Computed values

crystal & system & theory & remark & result \\
\hline
MgZnO2, Pmc2₁ phase, with 6.25% of Zn replaced by Hf (1.3 × 10^21 cm^-3) & ordered alloy, periodic array of neutral dopants, at the undoped r2SCAN lattice, site symmetry m & r2SCAN & not checked against measurements & ⟨d_NN⟩ around Hf 2.013 angstrom; shortest bond length around Hf 1.945 angstrom; max. Hf NN distance 2.068 angstrom; displacement of the Hf atom from its ideal lattice site 0.20 angstrom; average distance from the original host atom to its nearest neighbors before substitution 1.982 angstrom \\
Hf-doped cubic SrTiO3 (Pm-3m) with 3.7% of the Ti sites substituted (6.2×10²⁰ cm⁻³) & periodic array of neutral dopants, at the undoped r2SCAN lattice, site symmetry m-3m & r2SCAN & not checked against measurements; forms that distort the whole host were lower & ⟨d_NN⟩ around Hf 2.021 angstrom; displacement of the Hf atom from its ideal lattice site 0.00 angstrom; average distance from the original host atom to its nearest neighbors before substitution 1.953 angstrom \\